- titanium oxybromide (Pmmn, No. 59), at 300 K: r²SCAN+U+rVV10 lattice contribution to the thermal conductivity parallel to a 11 W/m-K, κ<sub>L</sub>,b 15 W/m-K, LTC along the c-axis 1.1 W/m-K
- SrCaZnAsP (Cmc2<sub>1</sub>, No. 36): r²SCAN + SOC (remark: The undoped crystal's own electrons and holes change the coefficient by 10 μV/K or more up to 10¹⁸ per cm³ at 900 K, and the second set's often at heavier doping and lower temperature too. Those values hang on the gap, and on giving electrons and holes the same relaxation time. r2SCAN usually makes a gap too narrow. HSE06 gives these bands a gap of 1.39 eV) intrinsic thermopower at 600 K with a scattering rate proportional to the density of states -419 μV/K, intrinsic thermopower at 900 K with a scattering rate proportional to the density of states -350 μV/K